r2SCAN meta-GGA predicts that slip along [10-1] on the (101) plane of tin [I41/amd, tetragonal] (remark: not checked against measurements) has an unstable SFE with out-of-plane relaxation only of 306 mJ/m², a normalized displacement at the GSFE curve maximum, with atoms relaxed only normal to the fault plane of 0.5 and a theoretical shear strength from the maximum slope of the γ-surface slip path, with relaxation only perpendicular to the slip plane of 2.64 GPa.
r²SCAN-D4//ωB97M-V predicts that the gas-phase reaction Ga(acac) + H2O → Ga(OH) + Hacac (acac: acetylacetonato) (remark: not checked against measurements; the saddle lies below the separated products; the barrier from the reactants' complex may be much higher) has a one-step enthalpic barrier at 298 K, measured from the isolated reactants of 2.8 kJ mol⁻¹.
r²SCAN with half a core hole predicts that an O atom (neighbours Zn at 2.00 Å (which has 4 O), In at 2.03 Å (6 O), In at 2.09 Å (5 O); 3.78 Å from the defect) at an O vacancy (charge 0; the missing O was bonded to 3 In; nearest metals In at 1.9 Å, In at 2.1 Å, In at 2.4 Å, Ga at 3.3 Å and Ga at 3.6 Å) in a-InGaZnO4 at a low density of 4.75 g/cm³ (1 eV broadening, energy scale calibrated to ZnO's measured peak) (remark: not checked against measurements; a learned potential made the glass) has an O K-edge absorption cross section at the 1st of 3 peaks of 0.82 Mb, an O K-edge absorption cross section at the 2nd of 3 peaks of 1.14 Mb and an O K-edge absorption cross section at the 3rd of 3 peaks of 0.42 Mb.
r²SCAN+rVV10 predicts that a gain peak (mostly the symmetric Si-H stretch of SiH3 bonded to Si) in the infrared difference spectrum (after less before, reacting groups only, field normal to the surface, 20 cm-1 line width) of the step Si2H6(g) → SiH3* + SiH3* (at the two atoms of one dimer (bare Si and bare Si)) on Si(001)-2×1 with adsorbed H on all spectator sites (2.4 nm² cell) (remark: the product may have lower forms) has a harmonic normal-mode frequency of 2199 cm-1.
HSE06 hybrid DFT predicts that oxygen-vacancy–hydrogen complex near the interface of an amorphous HfO2 film on amorphous InGaZn4O7 (6.7 Å into the amorphous InGaZn4O7 from interface 1) (remark: one site in one model; one charge is only metastable; the glass itself may hold the carrier; the passivant doesn't stay bonded at the defect; includes a wider rearrangement of the stack; its depth differs with its charge; this method missed its lab check) has an E(+3/+1) − E_V, with E_V of amorphous InGaZn4O7 of 2.82 eV.
HSE06 (relaxed in HSE06) gives oxygen vacancy in 1:1:4 amorphous In-Ga-Zn oxide (In:Ga:Zn cation ratio) (remark: a learned potential made the glass; not checked against measurements) an inter-site standard deviation of the lowest single-step vacancy migration energy, charge +2 of 0.32 eV.
r²SCAN+rVV10 predicts that the band of the Ge-H stretch of GeH bonded to three Ge (2 modes per cell) at the reacting site after the step AsH3(g) → AsH2* + H* (at two bonded surface atoms (bare Ge and bare Ge)) on otherwise H-terminated Ge(110) (1.4 nm² cell) (remark: not checked against measurements; this method's intensities are noisy on Si and Ge, and weak ones by twofold or more; the product may have lower forms) has an integrated IR absorption intensity per cell, polarised along the surface normal of 25 km/mol.
LAK on r²SCAN geometries gives a Ga atom (bonded to 4 O; 3.94 Å from the defect) at an O vacancy (charge 0; the missing O was bonded to 1 In and 2 Ga; nearest metals In at 1.5 Å, Ga at 1.8 Å, Ga at 2.5 Å, Ga at 3.4 Å and Ga at 3.7 Å) in In-Ga-O in the amorphous phase (In:Ga at. ratio 1:5) (remark: such values missed their lab check; a learned potential made the glass) a ⁷¹Ga C_Q of 14.0 MHz.